Calculations on monoclinic MgZn5S2Se4 [Cm] with MACE-MPA-0 (machine-learned potential) yield a shear modulus (Hill average) of 24.94 GPa, a Young's modulus (Hill average) of 65.53 GPa, a Poisson's ratio (Hill average) of 0.314, a longitudinal speed of sound in a polycrystal of 4.579 km/s, a transverse speed of sound in a polycrystal of 2.386 km/s and an elastic Debye temperature of 279.1 K. With DFT-HSE06, we obtain for orthorhombic CsPSSe2 [Immm] (uniaxially strained by -1.6% along [100]) (remark: without LO-TO splitting) a highest zone-center phonon of 529 cm⁻¹. Calculations on orthorhombic Al2NP [Pmn21] ((001) biaxial strain, ε = +1%) with PET-MAD-S 1.6 (machine-learned potential) yield an energy relative to the unstrained cell of 2.621 meV/atom and a mean in-plane stress, positive in tension of 2.828 GPa. With PBEsol+U, we obtain for monoclinic MgBe2ZnSe2S2 [P2] a hole mass (harmonic mean over directions) of 0.478 m_e, a shear modulus (Hill average) of 34.04 GPa, a Young's modulus (Hill average) of 88.32 GPa, a highest zone-centre vibration of the computed cell of 537.0 cm⁻¹, an energy of mixing from MgBe2ZnSe4 and MgBe2ZnS4 in the P-42m structure of 10.36 meV/atom and a Poisson's ratio (Hill average) of 0.297. Calculations on ScZrBi [I4/mmm] with PET-OMAD-S (machine-learned potential) yield a formation energy of -0.57 eV per atom. With HSE03, we obtain for ZrTi2ZnIn2 [I4/mmm] a volume of 18.8 Å³ per atom. Calculations on trigonal AlGa3N2Sb2 [P3m1] with DFT-PBEsol (remark: without LO-TO splitting) yield a highest zone-center phonon of 638 cm⁻¹. With DFT-PBEsol, we obtain for YZn2Al3 [P6/mmm] a resistivity times mean free path, ρλ (along c) of 10.27 10⁻¹⁶ Ω m². Calculations on tetragonal Ba4NiZn [P4/mmm] with DFT-PBEsol yield an elastic constant C33 of 25.74 GPa, an elastic constant C44 of 6.51 GPa, a Poisson's ratio (Hill average) of 0.267, a longitudinal speed of sound in a polycrystal of 2.440 km/s, a transverse speed of sound in a polycrystal of 1.377 km/s and an elastic Debye temperature of 136.9 K. Calculations on FeCo2AlC [P4/mmm] with r2SCAN+SOC yield a calculated band gap of 0.00 eV. With PBEsol+D3, we obtain for tetragonal OF2 [I41/amd] a lowest optical phonon at the zone centre (negative if imaginary) of -35.17 cm⁻¹. Calculations on trigonal La2STeH2 [P-3m1] with DFT-r2SCAN yield a calculated band gap of 2.09 eV. Calculations on monoclinic MgV2S6 [C2/m] (+3% biaxial (001) strain at constant perpendicular cell length) with SOGGA11-X yield a calculated smallest direct gap of 3.209 eV. Calculations on Mg2PtAuSb2 [P-4m2] with DFT-PBEsol yield a calculated band gap of 0.00 eV. With DFT-PBEsol, we obtain for Cd2Mg3STe4 [R3m] an electron effective mass of 0.18 electron masses. With DFT-PBEsol, we obtain for rhombohedral MgCdZn2O4 [R3m] a volume of 12.8 Å³ per atom. Calculations on tetragonal CuAsN2 [I-42d] with DFT-PBEsol yield a shear modulus (Hill average) of 68.33 GPa, a Young's modulus (Hill average) of 180.5 GPa, an elastic constant C11 of 221.8 GPa, an elastic constant C12 of 143.6 GPa, an elastic constant C13 of 136.3 GPa and an elastic constant C33 of 237.0 GPa. Calculations on rhombohedral As2SSe2 [R-3m] with DFT (LDA) yield a volume of 20.8 Å³ per atom. Calculations on tetragonal Mg2Sc2Pd [I4/mmm] with HISS yield a density of states within about 0.2 eV of the Fermi level of 0.364 states/eV per atom. With DFT-PBEsol, we obtain for cubic Sn3MnO [Pm-3m] a lowest optical phonon at the zone centre (negative if imaginary) of -55.42 cm⁻¹. Calculations on monoclinic SrGeNb2O8 [C2/m] with DFT-HSE06 (remark: without LO-TO splitting) yield a highest zone-center phonon of 945 cm⁻¹. Calculations on trigonal W3S5Se [P3m1] with r2SCAN+D3(BJ) yield a hole mass (harmonic mean over directions) of 0.743 m_e. Calculations on CaPd2PAs [I4mm] with DFT-PBEsol yield a density of states within about 0.2 eV of the Fermi level of 0.367 states/eV per atom, a shear modulus (Hill average) of 40.09 GPa, a Young's modulus (Hill average) of 107.5 GPa, an elastic constant C11 of 173.0 GPa, an elastic constant C12 of 57.63 GPa and an elastic constant C13 of 94.80 GPa. With DFT-HSE06, we obtain for tetragonal CaMg2Ga4 [I4/mmm] a calculated band gap of 0.00 eV. With PET-OMat-S (machine-learned potential), we obtain for rhombohedral Hf2Cr3Mn [R-3m] a bulk modulus of 186 GPa. Calculations on orthorhombic GaAl3Sb3As [Pmm2] with DFT-HSE06 yield a hole mass (harmonic mean over directions) of 0.189 m_e, a shear modulus (Hill average) of 35.41 GPa, a Young's modulus (Hill average) of 88.51 GPa, a highest zone-centre vibration of the computed cell of 350.6 cm⁻¹, an energy of mixing from GaAl3As4 and GaAl3Sb4 in the Pmm2 structure of 27.86 meV/atom and a Poisson's ratio (Hill average) of 0.250. Calculations on cubic Nb2CrMn [Fm-3m] (+2% uniaxial deformation along [001], cell otherwise fixed) with DFT-PBEsol yield a lowest optical phonon at the zone centre (negative if imaginary) of 219.1 cm⁻¹. Calculations on orthorhombic MoIrSi [Imma] with DFT-PBEsol yield a calculated band gap of 0.00 eV. Calculations on cubic LiAgO [F-43m] with DFT-HSE06 yield a formation energy of -0.66 eV per atom. Calculations on HfZr2TiO8 [Cmm2] with DFT-PBEsol (remark: without LO-TO splitting) yield a highest zone-center phonon of 782 cm⁻¹. With DFT (LDA), we obtain for SnPb3O8 [Pm] a density of states within about 0.4 eV of the Fermi level of 0.482 states/eV per atom. Calculations on tetragonal Ta3Cr [P4/mmm] with DFT (LDA) yield a density of states within about 0.2 eV of the Fermi level of 1.228 states/eV per atom and a mean Fermi velocity of 4.818 10⁵ m/s.